When Au₂AsPO₈ (C2, No. 5) (+3.6% uniaxial strain parallel to [010]) is calculated with HSE, the calculated energy band gap is 3.6 eV. When ordered Al₀.₅In₀.₅GaNAs (Pm, No. 6) is calculated with HISS, the calculated energy band gap is 1.0 eV. We ran HSE on ordered Ga₀.₆Al₀.₄As₀.₆P₀.₄ (Cm, No. 8) and found that its calculated energy band gap is 2.1 eV. We ran ωB97X on LuH₂O₂Cl (P2₁/m, No. 11) and found that its calculated energy band gap is 11.5 eV.